Calculated properties

DFT (r2SCAN) gives neutral aluminum on the silver site (next to 4 Ag and 6 Al) in monoclinic Al7Ag5Y (#5) (26 atoms per supercell) a density of electronic states g(E) within roughly 0.4 eV on either side of the Fermi level of 0.255 states/eV per atom.

DFT (r2SCAN) predicts that a nitrogen dopant on a carbon site (site 1 of 4) in monoclinic Si2C (disilicon carbide) (#8) (substitution level 1/12) has a cell parameter a of 14.62 Å, a unit-cell edge length b of 3.300 Å, a lattice constant c of 7.261 Å, a mean dopant–neighbour distance over the 2 closest atoms of 1.570 Å and a volume change per atom of -0.239 %.

hybrid DFT (HSE06) gives the (100) surface of RbMnP (P4/nmm) (13.4 Å film) a density of electronic states g(E) within roughly 0.2 eV on either side of the Fermi level of 0.302 states/eV per atom, a spin polarization near EF of 14.37 % and a max. atomic spin moment ms of 3.744 μB.

PET-OMat-S (machine-learned potential) gives a neutral Co vacancy (next to 4 Ga and 4 Zn) in Co4ZnGa3 (P4/mmm) (32-atom cell, from the pure elements) a defect formation enthalpy ΔHf of 0.34 eV.

HSE03 predicts that orthorhombic Ag3SiTe4 (010) (#31) (7.6-Å-thick slab) has a work function of 5.51 eV.

DFT (r2SCAN) predicts that orthorhombic NbTi5 (010) (#38) (4.9-Å-thick slab) has a density of electronic states g(E) within roughly 0.2 eV on either side of the Fermi level of 1.590 states/eV per atom.

DFT (r2SCAN) gives TaCr2 (Fd-3m) a density of electronic states g(E) within roughly 0.4 eV on either side of the Fermi level of 0.947 states/eV per atom.

DFT (LDA) predicts that a neutral titanium vacancy in a sheet of TiHfSSe3 (36-atom cell, μi = μi(pure element)) (remark: doubtful: it includes the strain energy of another functional's geometry) has a defect formation enthalpy ΔHf of 5.84 eV.

DFT (r2SCAN) predicts that I substituting for Te (site 2 of 2) in Zn7S5Te2 (Cm) (16.7% I) has a cell parameter a of 17.13 Å, a unit-cell edge length b of 3.957 Å, a lattice constant c of 9.781 Å, a mean dopant–neighbour distance over the 4 closest atoms of 2.798 Å and a volume change per atom of 0.927 %.

DFT-PBEsol gives a rhenium dopant on an iron site in L12 Fe3Ge (with 8.33% rhenium) a cell parameter a of 3.620 Å, a mean dopant–neighbour distance over the 12 closest atoms of 2.591 Å and a volume change per atom of 3.128 %.

DFT-PBEsol gives a neutral hafnium vacancy (site 2 of 3) in orthorhombic TiHf2N2O3 (#38) (48-atom cell, μi = μi(pure element)) a defect formation enthalpy ΔHf of 13.21 eV.

DFT (r2SCAN) predicts that the (100) facet of orthorhombic NaNiO2 (sodium nickel oxide) (#59) (4.2-Å-thick slab) has a magnetic moment of 0.58 μB per atom.

r2SCAN+D3(BJ) gives a sheet of monoclinic Zr2SSe2Te (#8) (2-layer stack) (remark: doubtful) a valence band maximum below the vacuum level of 5.26 eV.

r2SCAN+SOC gives orthorhombic PdLaAs (#63) (remark: doubtful: the average over energy may be far from the value at the Fermi level itself, and can even change the other way) a density of electronic states g(E) within roughly 0.4 eV on either side of the Fermi level of 0.419 states/eV per atom.

DFT-PBEsol predicts that a neutral indium vacancy in monoclinic Al3InAsSb3 (#6) (32-atom cell, μi = μi(pure element)) (remark: doubtful) has a defect formation enthalpy ΔHf of 1.99 eV.

BEEF-vdW gives a chlorine dopant on a selenium site in stannite copper cadmium germanium selenide (substitution level 1/16) (remark: doubtful: the moment doesn't fit the electron count, so bands are partly filled on this k-mesh) a M_tot per cell of 0.849 μB and a max. atomic spin moment ms of 0.139 μB.